formula  space group  system  theory  remark  in-plane migration barrier, (001) plane [eV]  3D migration barrier [eV]
WSi<sub>2</sub>  I4/mmm  interstitial ruthenium diffusion  DFT-r2SCAN  not checked against measurements  2.77  3.18